{"formula": "Cr2In", "sg": "I4/mmm", "case": "+1.8% shear strain between [100] and [001]", "xc": "PET-MAD-S 1.6 (machine-learned potential)", "strain energy Es [meV/atom]": 0.559, "τ_shear [GPa]": 0.700}
{"formula": "AlGeSiO₆", "sg": "No. 3", "case": "(001)-plane biaxial strain: -1.6%", "xc": "DFT-LDA", "V/N [Å³ per atom]": 15.6}